Formula & Symmetry & System & Functional & Remark & Result \\
\hline
diamond-cubic Ge & Fd3̄m, #227 & interstitial Br atom, lowest-energy state along the hop path & HSE06 & the same calculation in r2SCAN missed its lab check & relaxation volume (charge +1, Fermi level at the valence band top) 31.7 Å³; relaxation volume (charge +1, Fermi level at the conduction band bottom) 39.8 Å³ \\
gaseous BCl2(acac) & - & name: (acetylacetonato)dichloroborane & r²SCAN-D4//ωB97X-D3(BJ) & not checked against measurements & vertical ionization energy 9.28 eV; adiabatic ionization energy 9.02 eV; vertical electron affinity 1.01 eV; adiabatic electron affinity 1.47 eV; anion vertical detachment energy 1.74 eV \\
CH₃CH* → CH₃C* + H* step on the Si-terminated RhSi(011) slab (MnP prototype, axes b < a < c) & - & - & RPBE//rev-vdW-DF2 & - & activation barrier from the adsorbed reactant 1.37 eV \\
the reaction Ni(Cp)* → Ni* + (Cp)* on Al/Ni-terminated NiAl(110) precovered with 2.4 Ni(Cp) per nm² & - & 1.64 nm² cell & r²SCAN+rVV10//rev-vdW-DF2 & this method puts whole depositions too far uphill & reaction energy (each species adsorbed separately) 0.77 eV \\
unimolecular gas-phase decomposition of InH₂(NiPr₂) to InH₂ + NiPr₂ & - & - & r²SCAN-D4//ωB97X-D3(BJ) & not checked against measurements & bond dissociation energy at 0 K 2.41 eV \\
amorphous In-Ga-Zn-O (In:Ga:Zn = 5:1:6) & - & O atom (bonded to 1 In and 3 Zn; 3.23 Å from the defect) at an O vacancy holding two H (charge 0; as two H on metals; the missing O was bonded to 2 In and 1 Ga; nearest metals Ga at 1.8 Å, In at 2.1 Å, Zn at 3.0 Å, In at 3.2 Å and Zn at 3.4 Å) & LAK on r²SCAN geometries & such values missed their lab check; a learned potential made the glass; includes a lasting rearrangement of the glass & quadrupole coupling C_Q of ¹⁷O -1.68 MHz \\
reaction CH3NCH2* → CH3NCH* + H* on Si-terminated ZrSi2(021) (axes c < a < b) & - & - & optB88-vdW//rev-vdW-DF2 & not checked against measurements & reaction energy (each species adsorbed separately) -0.30 eV \\
reaction 2 Co(acac)2(g) + 9 Al(N(CH3)2)3(g) → Co2Al9(s) + 4 CH3CHCH2(g) + 19 CH3NCH2(g) + 4 C2H4(g) + 8 HCN(g) + 8 CO(g) + 47/2 H2(g) & - & acac: acetylacetonate & ωB97M-V with measured sublimation enthalpies and rev-vdW-DF2's formation energy of the solid & this method missed its lab check & reaction enthalpy at 298 K 49.70 eV \\